interstitial H atom in the vicinity of the a-Al$_2$O$_3$/a-InGa$_3$Zn$_2$O$_8$ interface, 3.0 Å deep in the amorphous InGa$_3$Zn$_2$O$_8$ measured from interface #2, number of bonds: 1 to O for charge +1 e, 1 to Ga and 1 to In for charge -1 e | HSE (remark: one site in one model; one charge is only metastable; its depth differs with its charge; this method missed its lab check) | (+1/0) charge transition level above the VBM of amorphous InGa$_3$Zn$_2$O$_8$: 7.01 eV | E$_C$ − E$_t$ (+1/0, a-InGa$_3$Zn$_2$O$_8$): -4.15 eV | (+1/0) charge transition level above the VBM of amorphous Al$_2$O$_3$: 6.62 eV | E$_C$ − E$_t$ (+1/0, a-Al$_2$O$_3$): -1.18 eV
O vacancy near the amorphous HfO$_2$/amorphous InGa$_3$Zn$_2$O$_8$ interface, within a-HfO$_2$, 3.0 Å beyond interface 2, first shell of 3 Hf | TASK (remark: one site in one model; one charge is only metastable; the same calculation in HSE06 missed its lab check) | (+1/0) charge transition level above the VBM of amorphous InGa$_3$Zn$_2$O$_8$: 3.10 eV